TaB on c-BN(001) by r2SCAN with HSE06 band edges (remark: this method failed its lab check) -> electron barrier 2.75 eV, hole barrier 3.04 eV
film of Pb(001) on Ta$_2$O$_5$(110) by r2SCAN+rVV10 with HSE06 band edges -> electron barrier 1.73 eV
Nb$_3$In/AlGaN$_2$(000$\bar{1}$) metal-semiconductor junction by r2SCAN with HSE06 band edges (remark: this method failed its lab check) -> electron barrier 1.73 eV, hole barrier 2.45 eV
single-layer ZrNCl supported on Ti$_3$C$_2$Cl$_2$ by r2SCAN+rVV10 with HSE06 band edges (remark: this method failed a lab check: a barrier's change between two contacts, against spectra) -> electron barrier 0.274 eV, hole barrier 2.607 eV
YAg/diamond(110) metal-semiconductor junction by r2SCAN with HSE06 band edges (remark: this method failed its lab check) -> electron barrier 4.18 eV, hole barrier 1.12 eV
film of Pd(111) on NaCl(001) by r2SCAN+rVV10 with HSE06 band edges -> electron barrier 3.23 eV
Mo$_5$Si$_3$/Si(111) metal-semiconductor junction, with interfacial Pt by r2SCAN with HSE06 band edges (remark: this method failed its lab check) -> electron barrier 0.63 eV, hole barrier 0.49 eV
L12 ScRh$_3$(110)/tetragonal ZnGeAs$_2$(110) stack by r2SCAN+rVV10 with HSE06 band edges (remark: this method failed a lab check: a barrier's change between two metals on one substrate) -> electron barrier 0.73 eV, hole barrier 0.29 eV